We ran DFT (r2SCAN) on CeClO4P (No. 12) and found that its mh* (∥ c) is 0.59 m_0. We ran hybrid DFT (HSE06) on the Fe-Rh-Pt compound Fe3Rh2Pt (No. 123) and found that its computed band gap Eg is 0.00 eV. We ran DFT (r2SCAN) on the La-Pd-Al compound La2Pd5Al3 (No. 72) and found that its Drude plasma energy ħΩ_p is 3.08 eV, its rms electron group velocity at EF is 3.68 ×10⁵ m/s, its product of resistivity and mean free path is 20.8 ×10⁻¹⁶ Ω m², its smallest intraband plasma frequency is 2.74 eV, its max. plasma freq. is 3.39 eV and its best-axis ρλ is 19.1 ×10⁻¹⁶ Ω m². We ran DFT (r2SCAN) on V4ZnC3 (P63/mmc) and found that its average atomic basin volume of vanadium from Bader analysis is 8.6 Å^3, its average atomic basin volume of zinc from Bader analysis is 17.0 Å^3 and its average atomic basin volume of carbon from Bader analysis is 10.5 Å^3. When Cs2Bi2US6 (cesium bismuth uranium sulfide) (No. 12) is calculated with r2SCAN+rVV10, the largest on-site spin moment (sphere-integrated) is 1.92 μ_B. When MnBPO4(OH)2 (P3221) is calculated with r2SCAN+U, the enthalpy of formation is -2.15 eV per atom. We ran DFT (r2SCAN) on the Sc-Ir-In compound Sc3Ir2In (No. 123) and found that its Vzz(In) is -9.47 ×10²¹ V/m², its ηQ(In) is 0.00, its In quadrupolar coupling magnitude is 177 MHz and its maximum indium nuclear quadrupole resonance (NQR) frequency is 29.5 MHz. When PuRh3 (Pm-3m) is calculated with DFT (r2SCAN), the Vzz(Rh) is -7.71 ×10²¹ V/m² and the ηQ(Rh) is 0.01. When K3Rh(C2O4)2Cl2·4H2O (C2/m) is calculated with DFT (r2SCAN), the mean atomic volume is 12.7 A^3/atom. When K2Cd(SeO4)2·2H2O (No. 2) is calculated with DFT (r2SCAN), the linear pressure coefficient of Eg is 63.0 meV/GPa, the computed band gap volume deformation potential is -2.03 eV, the computed hydrostatic deformation potential of the lowest direct gap (dE/d ln V) is -2.55 eV and the bulk modulus under hydrostatic loading is 32.2 GPa. When Sr10CuRu4O20 (strontium copper ruthenium oxide) (No. 87) is calculated with r2SCAN+U, the on-site magnetic moment m_Cu is 0.69 μ_B. We ran r2SCAN+rVV10 on La4SbS3 (Pmmm) and found that its Sb 5p-band center vs. EF (occupied states) is -2.52 eV, its sulfur 3p occupation number per atom is 4.5 and its S 3p-band center vs. EF (occupied states) is -4.53 eV. When the Mg-Ag-Al compound Mg9Ag11Al4 (No. 65) is calculated with DFT (r2SCAN), the enthalpy of formation is -0.13 eV per atom. We ran r2SCAN+rVV10 on La8Sb5Se (I-4) and found that its minimum lanthanum–selenium bond distance d_min is 3.08 Å and its minimum lanthanum–antimony bond distance d_min is 3.18 Å. We ran DFT (r2SCAN) on the Fe-Pt-Al compound FePtAl (No. 63) and found that its K0 is 186 GPa. When C12H8N2O4S3 (No. 18) is calculated with r2SCAN+rVV10, the n-type DOS effective mass is 24 m_0, the CB effective density of states at 300 K is 3e+21 per cm³, the energy of the next conduction band above the lowest one is 0.00 eV, the valence-band hole effective mass is 9.2 m_0, the hole density-of-states effective mass is 11 m_0 and the effective density of states for holes at T = 300 K is 9.5e+20 per cm³.